DFT results

We ran DFT (r2SCAN) on a neutral Al vacancy in ScGaAlN3 (space group P63mc) (36-atom cell) and found that its mean outward shift of the defect site's first shell of neighbours is 1.255 Å and its largest shift of a host atom is 1.606 Å.
When a neutral vacancy on the As sublattice (V(As)) (site 2 of 4) in GaAl6As7 (space group I-4m2) (28 atoms/cell) is calculated with DFT (r2SCAN), the mean outward shift of the defect site's first shell of neighbours is -0.148 Å and the largest shift of a host atom is 0.895 Å.
We ran DFT (r2SCAN) on a neutral vacancy on the Ta sublattice (V(Ta)) (site 2 of 3) in ordered Ta0.4375Nb0.5625 (space group Pm-3m) (32 atoms/cell) and found that its mean outward shift of the defect site's first shell of neighbours is -0.165 Å and its largest shift of a host atom is 0.167 Å.
We ran DFT (r2SCAN) on a neutral Mg vacancy (4-fold site) in Mg5Ga4Al4 (space group P-1) (26-atom cell) and found that its mean outward shift of the defect site's first shell of neighbours is -0.102 Å and its largest shift of a host atom is 0.122 Å.
When a neutral vacancy on the Ni sublattice (V(Ni)) in Ti2Ni2Ga (space group P4/mbm) (30 atoms/cell) is calculated with DFT (r2SCAN), the mean outward shift of the defect site's first shell of neighbours is -0.086 Å and the largest shift of a host atom is 0.257 Å.
When neutral W on the Se site (W(Se)) (next to 2 Mo and 1 W) in WMo3Se4Te4 (space group Pmm2) (24 atoms/cell) is calculated with r²SCAN+rVV10, the mean outward shift of the defect site's first shell of neighbours is -0.190 Å and the largest shift of a host atom is 0.342 Å.
We ran DFT (r2SCAN) on a neutral vacancy on the Se sublattice (V(Se)) in ordered SnSe0.25Te0.75 (space group Cmmm) (32 atoms/cell) and found that its mean outward shift of the defect site's first shell of neighbours is -0.121 Å and its largest shift of a host atom is 0.540 Å.
When neutral Ti on the vanadium site (Ti(V)) in Ti2V3Fe (space group R-3m) (24 atoms/cell) is calculated with DFT (r2SCAN), the mean outward shift of the defect site's first shell of neighbours is 0.027 Å and the largest shift of a host atom is 0.041 Å.
We ran DFT (r2SCAN) on a neutral vacancy on the Al sublattice (V(Al)) in Li2TlAlSe4 (space group I-4) (40 atoms/cell) and found that its mean outward shift of the defect site's first shell of neighbours is -0.508 Å and its largest shift of a host atom is 2.522 Å.
We ran r²SCAN+D3(BJ) on a neutral vacancy on the Se sublattice (V(Se)) (site 9 of 9) in ordered PtS0.2Se1.8 (space group P3m1) (60 atoms/cell) and found that its mean outward shift of the defect site's first shell of neighbours is 0.034 Å and its largest shift of a host atom is 0.092 Å.
When a neutral vacancy on the Sn sublattice (V(Sn)) (next to 2 Ag, 1 Au and 3 Pd) in Pd2AuAgSn4 (space group P2/m) (32 atoms/cell) is calculated with DFT (r2SCAN), the mean outward shift of the defect site's first shell of neighbours is -0.021 Å and the largest shift of a host atom is 0.152 Å.
When a neutral vacancy on the Sr sublattice (V(Sr)) in SrLaSi4 (space group I-4m2) (30 atoms/cell) is calculated with DFT (r2SCAN), the mean outward shift of the defect site's first shell of neighbours is -0.048 Å and the largest shift of a host atom is 0.119 Å.